{"formula": "PtNb₂S₆", "sg": "P-1", "case": "Cm order", "xc": "rev-vdW-DF2", "atomic volume [A^3/atom]": 19.3}
{"formula": "Mg₂Hg₃Se₅", "sg": "I-4m2", "xc": "DFT-PBEsol", "Voigt–Reuss–Hill shear modulus [GPa]": 14.39, "Hill Young's modulus EH [GPa]": 39.34, "elastic constant C11 [GPa]": 75.81, "elastic constant C12 [GPa]": 31.72, "elastic constant C13 [GPa]": 43.56}
{"formula": "Fe₄CoSb₄", "sg": "I4/m", "xc": "DFT-r2SCAN", "average DOS within approximately ±0.2 eV of the Fermi level [states/eV per atom]": 0.432, "spin polarization near EF [%]": -1.13, "largest on-site spin moment [μ_B]": 2.745}
{"formula": "MgZn₄S₃Se₂", "sg": "I-4m2", "xc": "DFT-r2SCAN", "atomic volume [A^3/atom]": 21.4}
{"formula": "Sn₅S₆Te₄", "sg": "P3m1", "xc": "r2SCAN+D3(BJ)", "lattice parameter a [Å]": 3.830, "c lattice constant [Å]": 31.35, "crystal density [g cm⁻³]": 5.403, "nearest-neighbor distance averaged over all atoms [Å]": 2.696, "minimum first-shell distance around Te [Å]": 2.882, "maximum first-shell Te–neighbour separation r_max [Å]": 2.893}
{"formula": "Pt3Ag5", "sg": "Cmmm", "case": "+4.5% shear strain between [100] and [010]", "xc": "r2SCAN+SOC", "average DOS within approximately ±0.2 eV of the Fermi level [states/eV per atom]": 0.467}
{"formula": "Ga₂Al₂B₃N₇", "sg": "Imm2", "xc": "DFT-PBEsol", "calculated Eg^dir [eV]": 3.043}
{"formula": "MnNbZn₄", "sg": "F-43m", "case": "on the lattice of TiNbZn4", "xc": "SCAN", "magnetic moment per atom [μB per atom]": 0.12}